DFT results

BaIrGe3 (I4mm) by r2SCAN -> calculated density 8.53 g/cm3, energy above the convex hull of competing phases -20 meV atom⁻¹, cohesive energy per atom 4.72 eV atom⁻¹, electronic DOS g(E_F) 0.34 per eV per atom
cesium strontium bromide (I4/mcm) by r²SCAN+rVV10 -> calculated density 3.83 g/cm3, energy above the convex hull of competing phases 22 meV atom⁻¹, cohesive energy per atom 3.71 eV atom⁻¹